{"formula": "VRe2", "sg": "I4/mmm, #139", "xc": "optB88-vdW", "formation energy from the elements [eV/atom]": -0.2}
{"formula": "GaIn2BAs4", "sg": "P3m1", "xc": "DFT-HSE06", "remark": "without LO-TO splitting", "highest Γ-point phonon frequency [cm-1]": 621}